Simulation summary

Crystal	Case	Functional	Remark	Result
the aqueous cleavage of the Si-Si bond of SiF3-SiH2OH (a cluster model of silicon) by HF	3 further explicit waters, etchant at 1 mol/L, associative path	ωB97M-V/C-PCM//B3LYP-D4	this method missed its lab check	Gibbs free energy of the reactant complex relative to the separated reactants at 25 °C 24.5 kJ/mol; Gibbs energy of the first transition state relative to the separated reactants (Si-F forms, Si-O forms and H transfer, 25 °C) 58.0 kJ/mol; Gibbs free energy of the intermediate (adduct) relative to the separated reactants at 25 °C 44.7 kJ/mol; G(TS2) − G(separated reactants) for Si–Si breaking with 3 H transfers at 25 °C 91.6 kJ/mol; Gibbs energy ΔG of the post-reactive complex relative to the reactants at infinite separation (25 °C) -114.6 kJ/mol
the aqueous cleavage of the Si-Si bond of SiF3-SiH2BH3⁻ (a cluster model of boron-doped silicon) by HF	3 further explicit waters, etchant at 1 mol/L	r2SCAN-D4/SMD//B3LYP-D4	this method missed its lab check	Gibbs free energy of the reactant complex relative to the separated reactants at 25 °C 24.3 kJ/mol; Gibbs energy ΔG of the post-reactive complex relative to the reactants at infinite separation (25 °C) -95.3 kJ/mol
aqueous oxidation of the Si-Si bond of SiH(NH2)2-SiH3 (a cluster model of silicon-rich nitride) by H2O2	reactants plus 3 explicit H2O, etchant conc. 1 M, multistep oxidative route	PBE0-D3(BJ)/SMD//B3LYP-D4	this method missed its lab check	Gibbs free energy of the reactant complex relative to the separated reactants at 25 °C 13.2 kJ/mol; Gibbs free energy of the intermediate (adduct) relative to the separated reactants at 25 °C -14.6 kJ/mol; free energy of the second transition state (Si–O bond forming, Si–Si and O–O bonds breaking, hydrogen transfer) with respect to the isolated reactants at 25 °C 12.9 kJ/mol; Gibbs energy ΔG of the post-reactive complex relative to the reactants at infinite separation (25 °C) -544.4 kJ/mol
aqueous cleavage of the Si-C bond of Si(OH)2-CH2 in the ring Si(OH)2CH2(SiH2CH2) (a cluster model of SiC or SiCO) by HF2⁻	3 additional explicit water molecules, 1 M etchant, associative mechanism	PBE0-D3(BJ)/SMD//B3LYP-D4	this method missed its lab check	Gibbs free energy of the reactant complex relative to the separated reactants at 25 °C 11.4 kJ/mol; Gibbs free energy change at 25 °C from the separated reactants to transition state 1 (Si-F bond-forming step) 61.5 kJ/mol; Gibbs free energy of the intermediate (adduct) relative to the separated reactants at 25 °C 59.1 kJ/mol; second transition-state free energy at 25 °C for silicon–carbon bond cleavage with 2 hydrogen transfers, referenced to infinitely separated reactants 80.2 kJ/mol; Gibbs energy ΔG of the post-reactive complex relative to the reactants at infinite separation (25 °C) -149.7 kJ/mol